- LaBN2 (P-1), (001) surface, ending in LaN over N, from the bulk band edges: DFT-HSE06 EA 0.15 eV